Computed values

With HSE06 hybrid DFT, we obtain for vanadium (V, which isn't a vacancy) on Si's site in 3C-SiC (F-43m) (3C polytype, charge -1, spin 1, about Td symmetry, nucleus: C with 4 Si at 1.87 to 1.89 Å, 4.78 Å from the atom with the most spin, mean of 12 alike) an A_iso(¹³C) of 0.79 MHz, an axial component b of the carbon-13 hyperfine tensor (A∥ = a + 2b) of 0.16 MHz and a spin density integrated over the atom's Voronoi cell of 0.000 electrons. Calculations on Mg on C's site next to Sn on C's site in C (Fd-3m) (charge +1, spin 1/2, about Cs symmetry, nucleus: C with 3 C at 1.50 to 1.52 Å and 1 Sn at 1.99 Å, with the most spin, mean of 2 alike) with HSE06 hybrid DFT yield an A_iso(¹³C) of 33.7 MHz, an axial component b of the carbon-13 hyperfine tensor (A∥ = a + 2b) of 21.6 MHz, a spin density integrated over the atom's Voronoi cell of 0.176 electrons, an integrated s spin density inside the atomic PAW sphere of 0.009 electrons and a p-orbital spin population in the atom's PAW sphere of 0.117 electrons.